Calculated properties

With r2SCAN meta-GGA, we obtain for orthorhombic IrNb₃N (Cmcm, #63) a mean Bader charge (Nb) of 1.24 e, a mean Bader charge (Ir) of -1.91 e and a mean Bader charge (N) of -1.80 e.
With r2SCAN meta-GGA, we obtain for tetragonal Au₂Ge₂Bi (I4/mmm, #139) a mean Bader charge (Au) of -0.63 e, a mean Bader charge (Ge) of 0.35 e and a mean Bader charge (Bi) of 0.55 e.